Task: estimate the DFT (PBEsol) result for a neutral Hg vacancy defect (site 1 of 4) in Hg4CdMg2Te7 (Cm, monoclinic) (42-atom cell, from the pure elements).
Answer: formation energy 1.66 eV

Task: estimate the DFT (PBEsol) result for a neutral N vacancy defect in ZrHfCN (I-4m2, tetragonal) (32-atom cell, from the pure elements).
Answer: formation energy 3.71 eV

Task: estimate the DFT (PBEsol) result for a neutral Pt-on-Sb antisite (next to 2 Ni, 1 Pt and 1 Sb) in NiPtSb4 (P2/m, monoclinic) (24-atom cell, from the pure elements).
Answer: formation energy 1.33 eV

Task: estimate the SevenNet-l3i5 (machine-learned potential) result for a neutral S vacancy in Cu2STe (I-42d) (32-atom cell, from the pure elements).
Answer: formation energy 1.02 eV

Task: estimate the DFT (PBEsol) result for a neutral Sn-on-Bi antisite in BiSnLa6 (P4/mmm, tetragonal) (32-atom cell, from the pure elements).
Answer: formation energy 0.15 eV

Task: estimate the WC result for a neutral Si interstitial in Sr2Zn3Al4Si (P-4m2) (30-atom cell, from the pure elements) (remark: doubtful: it includes the strain energy of another functional's geometry).
Answer: formation energy 2.41 eV

Task: estimate the PET-OMAD-S (machine-learned potential) result for a neutral Ca vacancy defect in RuY2LaCa (P4/mmm, tetragonal) (30-atom cell, from the pure elements).
Answer: formation energy 1.26 eV

Q: What does HSE06 hybrid DFT give for a neutral As-on-Ag antisite in Ag2CaSrAs2 (P-3m1, trigonal) (24-atom cell, from the pure elements) (remark: doubtful: it includes the strain energy of another functional's geometry)?
A: The formation energy is 1.12 eV.

Task: estimate the r2SCAN meta-GGA result for a neutral Pt-on-Y antisite (next to 5 Ga and 2 Pt) in Ga3PtY4 (Cm, monoclinic) (32-atom cell, from the pure elements).
Answer: formation energy 0.89 eV

Q: What does DFT (PBEsol) give for a neutral Sb vacancy in SrAuSbSe3 (P21/m) (24-atom cell, from the pure elements)?
A: The formation energy is 2.38 eV.

Q: What does DFT (PBEsol) give for a neutral Mo vacancy defect in MoSc2O6 (P42/mnm, tetragonal) (36-atom cell, from the pure elements) (remark: doubtful)?
A: The formation energy is 13.20 eV.

Task: estimate the r2SCAN meta-GGA result for a neutral Zn vacancy defect (site 2 of 3) in Zn6S2Se3Te (P-4m2, tetragonal) (24-atom cell, from the pure elements) (remark: doubtful: the cell, or its vacuum, may be too small for this result).
Answer: formation energy 2.38 eV

Q: What does DFT (PBEsol) give for a neutral Ga vacancy (site 2 of 2) in In2Ga2STe5 (Cm) (30-atom cell, from the pure elements)?
A: The formation energy is 1.44 eV.

Task: estimate the HSE06 hybrid DFT result for a neutral Co vacancy defect (site 2 of 7) in Co7Ge2Si2 (P3m1, trigonal) (33-atom cell, from the pure elements) (remark: doubtful: it includes the strain energy of another functional's geometry).
Answer: formation energy -2.87 eV

Q: What does HSE06 hybrid DFT give for a neutral La vacancy defect in Ni4LaSi (Cmmm, orthorhombic) (36-atom cell, from the pure elements) (remark: doubtful: it includes the strain energy of another functional's geometry)?
A: The formation energy is 4.29 eV.

Task: estimate the MACE-MPA-0 (machine-learned potential) result for a neutral Te-on-Y antisite in Y3In3ZrTe8 (R-3m) (30-atom cell, from the pure elements).
Answer: formation energy 4.23 eV